Computed values

Formula	Symmetry	Case	Theory	Flat-lens zone efficiency at λ = 532 nm [%]
BaBi2O4	C2/m	gap: own, wavelength: 532, pitch: 239, height: 266	Meep, on r²SCAN	40
La2Zn2O5	Pnma	-	Meep, on r²SCAN+rVV10 with the gap of HSE06	29.4
cubic SrTiO3	-	-	Meep, on r²SCAN with the gap of HSE06	47
beta-TeO3	-	-	Meep, on r²SCAN with the gap of HSE06	35
scheelite-type BaMoO4	I41/a	-	Meep, on r²SCAN with the gap of HSE06	24.7
orthorhombic SrBi4Ti4O15	-	-	Meep, on r²SCAN with the gap of HSE06	51.5
RbTl3(TeO3)2	P321	-	Meep, on r²SCAN with the gap of HSE06	33.9
La2ReO5	I4/m	-	Meep, on r²SCAN+rVV10 with the gap of HSE06	44.6
Ba2GeAs2	P21/c	-	Meep, on r²SCAN with the gap of HSE06	10.4
Ba4InSbO8	Cmmm	-	Meep, on r²SCAN with the gap of HSE06	24.7
Li2Ta4O11	R-3c	-	Meep, on r²SCAN with the gap of HSE06	33.9
GaN	-	-	Meep, on r²SCAN with the gap of HSE06	45.4